Calculated properties

formula; symmetry; method; N(EF) [per eV per atom]
SrPt2P; P6222; r2SCAN meta-GGA; 0.41
Cu5NiZn6; Immm, no. 71; r2SCAN meta-GGA; 0.27
Ag6AlSb; P4/mmm, no. 123; r2SCAN meta-GGA; 0.26
Al3C3Hf4Ta2; C2/c, no. 15; r2SCAN meta-GGA; 0.28
PtSn8Y4; Pmm2, no. 25; r2SCAN meta-GGA; 0.35
IrTiV2; F-43m, no. 216; r2SCAN meta-GGA; 0.55
Zr10IrSb5; I422; r2SCAN meta-GGA; 0.70
InS8Ti4; R-3m, no. 166; r2SCAN meta-GGA; 0.32
Ba2BiPd6Zn; C2/m, no. 12; r2SCAN meta-GGA; 0.43
AuGa5Mg6; Cmmm, no. 65; r2SCAN meta-GGA; 0.30
BrPb2Sb; R-3m, no. 166; r²SCAN+rVV10; 0.002
GaMg; Cmcm, no. 63; r2SCAN meta-GGA; 0.29
Au4Mg3Ni; P4/mmm, no. 123; r2SCAN meta-GGA; 0.40
SrAg3Au8; R3m; r2SCAN meta-GGA; 0.23
Ag3Al2Mg; P4/mmm, no. 123; r2SCAN meta-GGA; 0.23
SrPdPtIn; R3m; r2SCAN meta-GGA; 0.42
Ga2Mg13; P-1, no. 2; r2SCAN meta-GGA; 0.36
AgSr2Zn2; C2/m, no. 12; r2SCAN meta-GGA; 0.63
GaPdSc; P6_3/mmc, no. 194; r2SCAN meta-GGA; 0.40
LiAu5; Cmmm; r2SCAN meta-GGA; 0.25
Al5La2Zn3; Ibam, no. 72; r2SCAN meta-GGA; 0.25
Ge2Mg5Sr; Immm, no. 71; r2SCAN meta-GGA; 0.28
Cu5IrY6; Cmmm, no. 65; r2SCAN meta-GGA; 0.64
Mo2Nb3Rh; P4/mmm, no. 123; r2SCAN meta-GGA; 0.56
Ga2Pt2SrZr; P-3m1, no. 164; r2SCAN meta-GGA; 0.63
Ca8SSb5; I-4, no. 82; r²SCAN+rVV10; 0.46
Co3W; Pmmn, no. 59; r2SCAN meta-GGA; 0.68
CaScNi2P2; P-3m1; r2SCAN meta-GGA; 0.27
MgIrO4; P21/c; r2SCAN meta-GGA; 0.10
S8Ta3W; Imm2, no. 44; r²SCAN+rVV10; 0.21
Cu8In3Mg; R3m, no. 160; r2SCAN meta-GGA; 0.33
AsRuV; Pnma, no. 62; r2SCAN meta-GGA; 0.14